Calculated properties

* Cd2BeSSe2 (I-4m2, no. 119): DFT (LDA) (remark: doubtful: it includes the strain energy of another functional's geometry) formation energy per atom -0.61 eV atom⁻¹
* Re2AgGa (P4/mmm, no. 123): LAK density of states N(E) averaged over approximately EF ± 0.2 eV 0.837 states/eV per atom, mean Fermi speed 4.585 10⁵ m/s
* MnSi2O5 (C2/c, no. 15), no spin: DFT-PBEsol energy relative to the FM-initialized state 2347 meV per Mn atom
* SnGeS2 (P4mm): rVV10 cell volume per atom 24.6 Å³/atom
* GaAlNAs (P3m1, no. 156): LAK (remark: doubtful: it includes the strain energy of another functional's geometry) formation energy per atom -0.39 eV atom⁻¹
* PtNiSi2 (Pmc21, no. 26), +3% shear strain between [100] and [010]: DFT-PBE density of states N(E) averaged over approximately EF ± 0.2 eV 0.239 states/eV per atom
* Cu4PdNiSn2 (Pmm2, no. 25), -1% biaxial strain in the (001) plane: DFT-PBEsol maximum distance from Pd to its first-shell neighbors 2.891 angstrom, strain perpendicular to the (001) plane 1.219 %
* InGaSSe (R3m, no. 160): r²SCAN+D3(BJ) computed minimum direct band gap 1.128 eV
* YPdSb (F-43m, no. 216), on the lattice of YNiSb: DFT-r2SCAN modulus of rigidity (Hill average) 63.67 GPa, polycrystalline Young's modulus (Hill) 168.2 GPa, elastic stiffness coefficient c11 240.4 GPa, elastic stiffness coefficient c12 115.2 GPa, elastic stiffness coefficient c44 64.37 GPa
* AgAsO3 (R3m, no. 160): SevenNet-l3i5 (machine-learned potential) lowest zone-centre optic mode frequency (negative when imaginary) -123.4 cm-1
* GaCdInO4 (R3m, no. 160): B3LYP computed electronic band gap 2.57 eV
* C14 Laves phase NbFe2 (P63/mmc), -1% biaxial strain in the (0001) plane: RPBE density of states N(E) averaged over approximately EF ± 0.4 eV 1.316 states/eV per atom, electron spin polarization in an energy window around EF -6.11 %, largest local magnetic moment (spin contribution) 1.505 Bohr magnetons
* HfNiGe2Si2 (C2, no. 5): PET-OMat-S (machine-learned potential) lowest zone-centre optic mode frequency (negative when imaginary) -32.03 cm-1
* ordered InP0.25As0.75 (Pm, no. 6): DFT-PBEsol incompressibility 58 GPa
* Pt3Zn3Sn2 (P-6m2, no. 187), +3% biaxial strain in the (0001) plane: DFT-PBEsol cell length a 6.241 angstrom, unit-cell edge length c 4.040 angstrom, calculated density 12.41 g/cm³, average nearest-neighbour interatomic distance 2.666 angstrom, shortest center-to-vertex distance in the Sn coordination polyhedron 2.748 angstrom, maximum distance from Sn to its first-shell neighbors 3.128 angstrom
* Re2S3Te (P3m1): DFT-r2SCAN (remark: doubtful: it includes the strain energy of another functional's geometry) formation energy per atom -0.17 eV atom⁻¹
* Fe3PtNi4 (P4/mmm, no. 123): MACE-MPA-0 (machine-learned potential) incompressibility 202 GPa
* LiSr2LaTi4O12 (I4/mmm): DFT (LDA) cell length a 5.435 angstrom, unit-cell edge length c 15.37 angstrom, calculated density 5.155 g/cm³, average nearest-neighbour interatomic distance 2.075 angstrom
* Pd2MgNiO4 (C2/m, no. 12): DFT-r2SCAN total magnetic moment per atom 0.03 μB per atom
* tetragonal HfO2, -1% biaxial strain in the (001) plane: DFT-PBE (remark: doubtful) hole eff. mass (directional harmonic avg.) 1.208 m_0
* Mn2Ir3Ni3 (P4mm, no. 99): PET-OMat-S (machine-learned potential) formation energy per atom -0.12 eV atom⁻¹
* ordered Mo0.5W0.5S2, sheet: DFT (LDA) ionization potential (IP) 6.09 eV
* In5AlN6 (P3m1), +0.75% biaxial strain in the (0001) plane: DFT-PBE cell length a 3.523 angstrom, unit-cell edge length c 16.99 angstrom, calculated density 6.227 g/cm³, average nearest-neighbour interatomic distance 2.111 angstrom, shortest center-to-vertex distance in the Al coordination polyhedron 1.884 angstrom, maximum distance from Al to its first-shell neighbors 2.094 angstrom
* β-FeP4, -4.5% biaxial strain in the (001) plane, other dimensions held: DFT-PBEsol conduction-band effective mass 0.57 m_0